First-principles data

crystal & space group & case & functional & volume [Å³/atom] \\
\hline
Au$_{2}$As & Fm$\bar{3}$m & - & HSE12 & 20 \\
Ba2VS2Se2 & I4/mmm & - & PET-OMat-S (machine-learned potential) & 26 \\
Na$_{2}$TlBiIBr$_{5}$ & P1 & - & PBEsol & 35 \\
YZnAsS & R-3m & - & HSE06+D3(BJ) & 21 \\
Mg$_{2}$ZnO$_{3}$ & P4/nmm & - & vdW-DF2 & 10 \\
Al2Te3 & Cc & - & r2SCAN & 33 \\
AlVO$_{4}$ & F$\bar{4}$3m & - & BLYP+U & 22 \\
ordered HgSe$_{0.75}$Te$_{0.25}$ & R3m & - & PET-OMat-S (machine-learned potential) & 32 \\
ordered In$_{0.75}$Al$_{0.25}$P$_{0.75}$Sb$_{0.25}$ & Pmm2 & - & r²SCAN0 & 26 \\
ordered AlAs$_{0.25}$Sb$_{0.75}$ & Amm2 & - & PET-MAD-S 1.6 (machine-learned potential) & 28 \\
half-Heusler ZrCoAs & - & ε$_{biax}$ = +1.2% in the (001) plane & r²SCAN-L & 17 \\
LiBC$_{4}$As$_{4}$ & P$\bar{4}$3m & - & HSE06 & 31 \\